First-principles data

| Compound | Symmetry | Functional | Electron band mass [m_e] |
|---|---|---|---|
| Sn2Sb2Te5 | #164 | r²SCAN+rVV10 | 0.09 |
| PtSn2S4Se2 | #156 | r²SCAN+D3(BJ) | 0.44 |
| GaInSTe | #6 | LDA | 0.22 |
| Al2Ga2In3Sb7 | #119 | r2SCAN | 0.04 |
| lithium hexafluoroplumbate | #162 | TM | 0.80 |
| KCsSe | #131 | r2SCAN | 0.35 |
| Zn3SrBa2O6 | #5 | PBEsol | 0.37 |
| CaGeBr4 | #12 | r²SCAN+rVV10 | 0.49 |